| Compound | Symmetry | Case | Method | Result |
|---|---|---|---|---|
| Nb2MoReSe8 | P3m1 | -1% biaxial strain in the (0001) plane | rev-vdW-DF2 | N(E) within ~0.4 eV of EF 0.543 states/eV per atom |
| ordered Sr₀.₅Ca₀.₅S₂ | P4/nbm, no. 125 | - | DFT-PBEsol | calculated lowest direct band-gap energy E_dir 1.293 eV |
| LaFeSi₃ | I4mm, no. 107 | -4.5% uniaxial strain along [110], other dimensions held | DFT-HSE06 | N(E) within ~0.2 eV of EF 0.309 states/eV per atom |
| C₆H₆N₂O₂ | Pna2₁, no. 33 | - | rVV10 | electron effective mass m* 2.88 m0 |
| Fe5AlSi4 | P4/mmm | - | PET-OMat-S (machine-learned potential) | atomic volume 10.7 A^3/atom |
| Ta2SnSe4 | Imm2 | +3.6% biaxial strain in the (100) plane, other dimensions held | DFT-r2SCAN | N(E) within ~0.2 eV of EF 0.360 states/eV per atom; strain energy per atom 19.22 meV per atom; mean in-plane stress (negative in compression) 3.445 GPa |
| MgTi₄Co₅ | P4/mmm, no. 123 | - | SevenNet-0 (machine-learned potential) | Hill-averaged shear modulus GH 35.87 GPa; Young's modulus (Voigt–Reuss–Hill average) 99.46 GPa; C11 177.1 GPa; C12 127.1 GPa; C13 132.9 GPa; C33 172.8 GPa |
| CoCuAuNi₂ | P4mm, no. 99 | +0.8% biaxial strain in the (001) plane | DFT-HSE06 | calculated energy band gap 0.00 eV |